Si(100)-(2×1), with one NH2 and one H on each dimer, and every NH2 on the same side of the row, band of the antisymmetric deformation of CH3 bonded to N (mixed with the antisymmetric deformation of CH3 bonded to C; 6 modes per cell) at the reacting site after the step N-H* + Hf(NEtMe)4 → N-Hf(NEtMe)3* + HNEtMe, 1.2 nm² cell by PBEsol (remark: not checked against measurements; the product may have lower forms) => infrared intensity I⊥ (per cell, field perpendicular to the surface plane) 5.1 km/mol
β-Si3N4(0001) with 6.0 NH2 and 6.0 NH per nm², band of the twist of NH2 bonded to Hf and Si (mixed with the wag of NH2 bonded to Hf and Si; 2 modes per cell) at the reacting site before the step N-HfCl3* + N2H4 → N-HfCl2(NHNH2)* + HCl (earlier: HfCl4 binds at N-H and loses Cl as HCl), 1.5 nm² cell by r2SCAN+rVV10 (remark: not checked against measurements) => infrared intensity I⊥ (per cell, field perpendicular to the surface plane) 16 km/mol